Calculations on W2Mo2Se3Te5 [Pm] (+1.5% biaxial strain in the (001) plane, other dimensions held) with r²SCAN+rVV10 yield a density of states within about 0.4 eV of the Fermi energy of 0.266 states/eV per atom.

With DFT (PBEsol), we obtain for Hf3Al3C5 [P63/mmc] (+1% biaxial strain in the (0001) plane, other dimensions held) a density of states within about 0.4 eV of the Fermi energy of 0.085 states/eV per atom, an elastic strain energy of 4.083 meV atom⁻¹ and an avg. in-plane stress (+ = tension) of 5.426 GPa.